Simulation summary

When the lithium magnesium oxide Li₄MgO₃ (space group C2/c, no. 15) is calculated with HSEsol, the calculated band-gap energy is 5.96 eV.

We ran HSEsol on Al₁₆InAg₁₅Se₂₄S₈ (space group P1, no. 1) and found that its magnetic moment is 0.00 μ_B/atom.

We ran DFT-r2SCAN on the (111) face of osmium zinc silicide OsZnSi (space group Fdd2, no. 43) (remark: may be polar) and found that its surface formation energy is 1.95 J m-2.

We ran DFT-r2SCAN on the calcium bismuth oxide CaBi₂O₆ (space group P4₂/mnm, no. 136) and found that its V/N is 14.1 Å3/atom.

When the (112̄) face of V₃Ni₁₀Zn intermetallic (space group C2/m, no. 12) (treated as non-magnetic) is calculated with DFT-r2SCAN, the surface formation energy is 2.31 J m-2.

We ran DFT-HSE06 on palladium(II) fluoride (space group Pbcn, no. 60) and found that its ΔHf is -1.38 eV atom⁻¹. Experimentally, PdF2 (phase not stated) has a formation enthalpy of -468.6 kJ/mol (298.15 K).

We ran DFT-r2SCAN on ScCoPt₅Sn intermetallic (space group P4/mmm, no. 123) and found that its magnetic moment is 0.00 μ_B/atom.

When Y4Sc3Pd4 (space group Cmc21) (no spin) is calculated with DFT-r2SCAN, the V/N is 23.4 Å3/atom.

When the barium gold zirconium oxide Ba₂₄AuZr₅O₃₆ (space group P1̄, no. 2) is calculated with r2SCAN, from the elastic constants, the compressional wave speed in the polycrystal is 4.63 km s⁻¹, the shear-wave speed in the polycrystal is 2.48 km s⁻¹ and the ΘD (elastic) is 310 K.

We ran DFT-HSE06 on Na₁₂Nb₄O₁₇ (space group P1, no. 1) and found that its calculated band-gap energy is 5.00 eV.

We ran DFT-r2SCAN on ZrAgRbTe₂S (space group P2₁/m, no. 11) and found that its magnetic moment is 0.00 μ_B/atom.

We ran DFT-r2SCAN on the (21̄1̄1) face of Co₇Ni₂ intermetallic (space group P3̄1m, no. 162) and found that its WF is 5.00 eV.